DFT results

Compound	Symmetry	System	Functional	Remark	Result
Li2PdH4	I4/mmm	+3% biaxial strain in the (001) plane	PBEsol	-	strain-induced change in total energy 4.032 meV per atom; average in-plane stress (tensile positive) 2.544 GPa
InGaAl₃P₅	No. 44	+1.2% biaxial strain in the (010) plane	GFN1-xTB (tight binding)	-	strain-induced change in total energy 2.717 meV per atom; average in-plane stress (tensile positive) 1.600 GPa
α-cristobalite silica	No. 92	-2% uniaxial strain along [001]	PBEsol	-	strain-induced change in total energy 1.230 meV per atom; tension-positive uniaxial stress -0.794 GPa
TiIrCo₂	No. 123	+1% biaxial strain in the (110) plane, other dimensions held	MACE-MPA-0 (machine-learned potential)	-	strain-induced change in total energy 3.646 meV per atom; average in-plane stress (tensile positive) 4.477 GPa
hafnium tetrachloride	No. 13	-1% uniaxial strain along [100]	LDA	-	strain-induced change in total energy 0.181 meV per atom; tension-positive uniaxial stress -0.229 GPa
Sr₂PtTeO₆	No. 87	-0.75% biaxial strain in the (100) plane	PBE	-	strain-induced change in total energy 1.094 meV per atom; average in-plane stress (tensile positive) -1.660 GPa
GaAlP₂	No. 160	-1.5% biaxial strain in the (0001) plane	GFN1-xTB (tight binding)	-	strain-induced change in total energy 3.660 meV per atom; average in-plane stress (tensile positive) -1.769 GPa
niobium arsenide	No. 109	+2% biaxial strain in the (110) plane, other dimensions held	PET-OMat-S (machine-learned potential)	-	strain-induced change in total energy 16.29 meV per atom; average in-plane stress (tensile positive) 6.976 GPa
rock-salt AgCl	Fm-3m	+3% biaxial strain in the (110) plane, other dimensions held	PET-OMAD-S (machine-learned potential)	-	strain-induced change in total energy 12.02 meV per atom; average in-plane stress (tensile positive) 2.911 GPa
HgZn3S4	P3m1	+2% biaxial strain in the (10-10) plane, other dimensions held	MACE-MPA-0 (machine-learned potential)	-	strain-induced change in total energy 7.542 meV per atom; average in-plane stress (tensile positive) 2.644 GPa
Li6SiMoO8	Pm	+3% biaxial strain in the (001) plane	PET-OMAD-S (machine-learned potential)	-	strain-induced change in total energy 7.063 meV per atom; average in-plane stress (tensile positive) 3.466 GPa
KGaSe₂	No. 122	+1.6% biaxial strain in the (001) plane	PET-MAD-S 1.6 (machine-learned potential)	-	strain-induced change in total energy 2.831 meV per atom; average in-plane stress (tensile positive) 0.968 GPa
antiperovskite Na₃OI	-	+2.4% biaxial strain in the (001) plane, other dimensions held	RPBE	-	strain-induced change in total energy 4.431 meV per atom; average in-plane stress (tensile positive) 1.260 GPa
CaHgOS	P63mc	+1.6% biaxial strain in the (0001) plane, other dimensions held	SevenNet-0 (machine-learned potential)	-	strain-induced change in total energy 4.853 meV per atom; average in-plane stress (tensile positive) 2.275 GPa
W3GeSi5	Cm	-1.5% uniaxial strain along [010]	LDA	-	strain-induced change in total energy 4.576 meV per atom; tension-positive uniaxial stress -7.344 GPa
SnSiO₄	No. 65	+3% biaxial strain in the (001) plane	CHGNet 0.3.0 (machine-learned potential)	-	strain-induced change in total energy 17.98 meV per atom; average in-plane stress (tensile positive) 9.035 GPa
polar orthorhombic zirconia	-	-1.5% biaxial strain in the (001) plane	PBEsol	-	strain-induced change in total energy 7.707 meV per atom; average in-plane stress (tensile positive) -7.071 GPa
Cd₂SeTe	No. 156	+1.6% biaxial strain in the (0001) plane, other dimensions held	PBEsol	-	strain-induced change in total energy 4.566 meV per atom; average in-plane stress (tensile positive) 1.567 GPa
LaPt₅	No. 191	+5.4% shear strain between [1-100] and [11-20]	PET-OMAD-S (machine-learned potential)	-	strain-induced change in total energy 9.940 meV per atom; shear stress component 3.241 GPa
Zr₂N₂ClBr	No. 25	+1.6% biaxial strain in the (001) plane	PBE+D3(BJ)	-	strain-induced change in total energy 6.254 meV per atom; average in-plane stress (tensile positive) 3.098 GPa
ScAl2N3	P63mc	+2.25% shear strain between [1-100] and [11-20]	r2SCAN	-	strain-induced change in total energy 1.808 meV per atom; shear stress component 2.204 GPa
α-rhombohedral boron	-	-0.8% biaxial strain in the (10-10) plane	PET-MAD-S 1.6 (machine-learned potential)	-	strain-induced change in total energy 1.475 meV per atom; average in-plane stress (tensile positive) -4.054 GPa
FeNiB₂	No. 119	-4.5% biaxial strain in the (110) plane	MACE-MPA-0 (machine-learned potential)	-	strain-induced change in total energy 55.53 meV per atom; average in-plane stress (tensile positive) -28.98 GPa
RbKDy₂S₄	No. 12	-3% biaxial strain in the (001) plane	SevenNet-0 (machine-learned potential)	-	strain-induced change in total energy 14.60 meV per atom; average in-plane stress (tensile positive) -2.983 GPa
Hf5Al2C3	R-3m	-3.6% biaxial strain in the (0001) plane, other dimensions held	SevenNet-0 (machine-learned potential)	-	strain-induced change in total energy 45.01 meV per atom; average in-plane stress (tensile positive) -13.43 GPa
InAlN₂	No. 122	+1.2% biaxial strain in the (001) plane	PBEsol+D3(BJ)	-	strain-induced change in total energy 2.056 meV per atom; average in-plane stress (tensile positive) 2.244 GPa
Fe₅Co₄Pd	No. 123	+1% biaxial strain in the (001) plane	PET-OMat-S (machine-learned potential)	-	strain-induced change in total energy 0.951 meV per atom; average in-plane stress (tensile positive) 1.235 GPa
W3C	Pnma	-2.4% biaxial strain in the (010) plane	r2SCAN	doubtful	strain-induced change in total energy 29.12 meV per atom
Ga₂NP	No. 115	-3.6% uniaxial strain along [100]	PET-MAD-S 1.6 (machine-learned potential)	-	strain-induced change in total energy 11.91 meV per atom; tension-positive uniaxial stress -6.648 GPa
Fe5B2P	I4/mcm	+4.5% biaxial strain in the (001) plane, other dimensions held	PET-OMat-S (machine-learned potential)	-	strain-induced change in total energy 47.39 meV per atom; average in-plane stress (tensile positive) 16.05 GPa
GaAl₂As₃	No. 156	+2% biaxial strain in the (11-20) plane	GFN1-xTB (tight binding)	-	strain-induced change in total energy 6.428 meV per atom; average in-plane stress (tensile positive) 2.247 GPa
InAlPAs	No. 25	+1.5% biaxial strain in the (001) plane	PBE	-	strain-induced change in total energy 3.069 meV per atom; average in-plane stress (tensile positive) 1.377 GPa